Compound, Symmetry, Case, Theory, Remark, Electron effective mass m* [mₑ], experimental value
MgCdZnO3, P3m1, -, WC, -, 0.19, -
Na₅F₃Cl₂, R3̄m, P = 3 GPa, DFT (LDA), -, 0.51, -
tetragonal PbTiO3, P4mm, +1.5% uniaxial strain along [001], GLLB-SC, doubtful, 1.08, -
Mg₃SSeTe, P3m1, P = 2 GPa, WC, -, 0.21, -
WMoS₃Se, P3m1, "+2% (0001) biaxial strain, out-of-plane dimension fixed", PBE+D3(BJ), -, 0.43, -
NaLa₂FeO₆ (sodium lanthanum iron oxide), R3̄, -, LAK, -, 1.96, -
Mg₂Zn₂TeSe₃, Fmm2, "+1.5% (001) biaxial strain, out-of-plane dimension fixed", DFT-PBE, -, 0.13, -
Pb2HfSnO6, I4mm, -, DFT-PBE, -, 0.32, -
InGa₅P₃As₃, Pm, under uniaxial strain of -4.5% in the [100] direction, DFT-PBEsol, -, 0.17, -
α-NaS, -, "biaxial ε_∥ = +0.8%, (0001) plane", DFT-PBEsol, -, 0.37, -
La₂YAl₃O₉ (lanthanum yttrium aluminum oxide), P4/mmm, -, LAK, -, 0.53, -
GeSi₂N₄, Pm, under uniaxial strain of -1.5% in the [100] direction, DFT-PBEsol, -, 0.42, -
rhombohedral BiAlO₃, -, under uniaxial strain of -1.2% in the [0001] direction, PW91, -, 0.42, -
Mg₂CdZnTe₄ (magnesium cadmium zinc telluride), P3m1, -, DFT (r2SCAN), -, 0.16, -
BP, P6̄m2, "biaxial ε_∥ = -2%, (0001) plane", GFN1-xTB (tight binding), doubtful, 0.72, "unstrained BP (zincblende, F-43m): electron mass 0.67 m_e (300 K)"
β-Y₂Si₂O₇, C2/m, "biaxial ε_∥ = +3%, (001) plane", DFT-PBE, -, 0.55, -